r²SCAN predicts that hexagonal Zr2TaAlB8 (P6/mmm) has an atomic volume of 9.5 Å^3/atom. r²SCAN predicts that Hf3Ni2IrH3 (C2/c) has an atomic volume of 11.7 Å^3/atom. GGA-PBE predicts that cubic LiCa2Ga (Fm-3m) has an atomic volume of 26.3 Å^3/atom. HSEsol gives monoclinic CdAlGeN3 (Cc) an atomic volume of 11.8 Å^3/atom.